Computed values

crystal	functional	remark	segregation energy from its most stable site in bulk Mo (negative if bound) [eV]
Zn diffusion along the Σ3 (111)[1-10] symmetric tilt grain boundary in bcc Mo	DFT (PBEsol)	the same calculation in r2SCAN missed its lab check	-0.51